1. tetragonal BeCuAgGeSe4 (#82): MACE-MPA-0 (machine-learned potential) (remark: without LO-TO splitting) highest phonon wavenumber at q = 0 (without LO–TO splitting) 450 cm^-1